DFT results

We ran ωB97M-V//ωB97X-D3(BJ) on the product-side complex on the gas-phase ligand-exchange pathway from MoF6 + In(CH3)3 to Mo(CH3)F5 + In(CH3)2F (singlet) (remark: not checked against measurements) and found that its enthalpy relative to the separated reactants at 298 K is -134.0 kJ/mol. We ran PBEsol on HSE06 geometries on a Ti–O defect pair (Ti_{In}–O_{i}) in bixbyite In2O3 (charge +2, spin 1/2, on the In site with 6 O at a mean 2.19 Å, about C1 symmetry, nucleus: Ti with 7 O at 1.91 to 2.13 Å, part of the defect, 2.13 Å from the atom with the most spin) (remark: transition-metal guests' couplings missed their lab check) and found that its isotropic HFCC of titanium-47 is 0.92 MHz and its A_dip(⁴⁷Ti) (A∥ = A_iso + 2A_dip) is 0.24 MHz. When the W PKA in WSe2 (2H polytype, bonded to 6 Se, 150-atom cell at 0 K, at r2SCAN+rVV10's lattice, kicked along [-1 0.52 0.48 0.11], 36° from pointing at a bonded neighbour, on a line that passes 0.9 Å from the W atom 3.2 Å ahead) is calculated with r2SCAN molecular dynamics, the maximum displacement of the primary knock-on atom after a recoil of 6.91 eV is 0.92 Å, the maximum displacement of the primary knock-on atom after a recoil of 11.9 eV is 1.49 Å, the maximum displacement of the primary knock-on atom after a recoil of 17.2 eV is 1.78 Å, the maximum displacement of the primary knock-on atom after a recoil of 20.6 eV is 1.91 Å, the maximum displacement of the primary knock-on atom after a recoil of 24.8 eV is 2.04 Å and the maximum displacement of the primary knock-on atom after a recoil of 29.7 eV is 2.17 Å. When the reaction chd* → cyclo[CH2CHCHCHCHCH]* + H* on Ir(111) precovered with 2.9 PF3 per nm² (1.03 nm² cell, chd: 1,3-cyclohexadiene) is calculated with harmonic transition-state theory on optB88-vdW//rev-vdW-DF2 (remark: the same calculation in rev-vdW-DF2 missed its lab check on clean surfaces' barriers; any barrier to entering the layer is left out; may be too fast, as any rise to the separated fragments isn't counted), the log10 of the unblocked reaction probability per gas-surface encounter at 300 °C (no blocking by the layer) is 0.0. When O on N's site next to a vacancy of N in β-Si3N4 in P63/m (on the N site with 3 Si neighbours at a mean 1.73 Å and the N site with 3 Si neighbours at a mean 1.74 Å, net spin 0 μB at charge 0 and 1 μB at charge -1, in a metastable form at charge 0) is calculated with DD-r2SCAN (remark: such values missed their lab check), the vertical emission energy for radiative electron capture at charge state 0 is 1.89 eV, the vertical optical transition energy for electron ionization at q = -1 is 4.21 eV, the vertical emission energy for radiative hole capture at charge state -1 is 2.74 eV and the vertical photoionization energy for hole emission from charge state 0 is 5.06 eV. When an O atom (bonded to 2 Ga and 1 Zn; 2.91 Å from the defect) at an O vacancy (charge 0; the missing O was bonded to 1 Ga and 2 Zn; nearest metals Ga at 1.5 Å, Zn at 1.8 Å, Zn at 2.1 Å, Ga at 2.8 Å and Ga at 3.3 Å) in Ga-Zn-O in the amorphous phase (Ga:Zn at. ratio 1:1) is calculated with HSE06 on r2SCAN geometries (remark: such values missed their lab check; a learned potential made the glass; the sign means little, as η is near 1), the ¹⁷O QCC (C_Q) is 4.51 MHz. We ran r2SCAN+rVV10 on the reaction O-H* + BCl3 + pyridine → O-BCl2* + pyridine·HCl (first ligand exchange) on (101) face of α-cristobalite (SiO2) bearing 4.9 single silanols (≡Si–OH) per square nanometre (1.63 nm² cell) (remark: not checked against measurements) and found that its co-adsorption energy, both molecules, before reaction (negative = bound) is -2.28 eV, its net energy change from isolated reactants to isolated products is -1.17 eV, its relative energy of the adsorbed product state before desorption (separated reactants = 0) is -2.62 eV and its ΔE for desorption of the volatile product is 1.45 eV. We ran PBE0-D3(BJ)//ωB97X-D3(BJ) on the homogeneous gas reaction in which Sn(C2H5)2(CH3)2 and Zn(C2H5)2 swap ligands to yield Sn(C2H5)3(CH3) and Zn(C2H5)(CH3) (remark: not checked against measurements) and found that its 298 K reaction enthalpy is -8.3 kJ/mol. When the nonpolar orthorhombic Pbcn polymorph of HfO2 at an Ti cation fraction of 6.25% (clamped to the polar phase's (001) plane at +1% biaxial strain, in its own lowest orientation, one quasi-random Hf30Ti2O64 cell) is calculated with PBEsol (remark: not checked against measurements), the relative energy (polar Pca2_1 film = 0) is 84.0 meV per formula unit. When one Ar atom in amorphous HfAl2O5 (at one cell's bottleneck, in a ring of 4 Al, 1 Hf and 5 O atoms, centred 0.97 Å from the nearest atom of the undisturbed glass, closest contact Ar to Al 2.41 Å) is calculated with PBE0-D3(BJ) on r2SCAN+rVV10 geometries (remark: not checked against measurements; a learned potential made the glass; bonds of the glass change; a lower path may be missing), the energy barrier for permeation from the gas phase to the highest saddle point on the most favourable path through the glass is 5.22 eV and the energy barrier for diffusion along the easiest path through the glass (highest point minus lowest-energy site) is 4.04 eV. When H3PO4-facilitated water attack on cluster-modeled SiGe (SiH2(OH)-GeH3) with Si-Ge bond rupture in an aqueous medium (3 further explicit waters, etchant at 1 mol/L, direct path with no adduct) is calculated with ωB97M-V/C-PCM//B3LYP-D4 (remark: this method missed its lab check; ωB97M-V's barriers for Ge and SiGe are far above those from measured etch rates), the ΔG‡(25 °C, largest rise from reactants or any earlier minimum) is 106.4 kJ/mol and the log10 of the Eyring rate constant per bond (s⁻¹) at 25 °C and 1 M etchant is -5.8. We ran rev-vdW-DF2 on the dissociation step *SiH3SiH → *SiH3 + *SiH on the (110) facet of CoSi2 terminated by both Co and Si (remark: not checked against measurements) and found that its energy of reaction with all species adsorbed separately is -0.21 eV.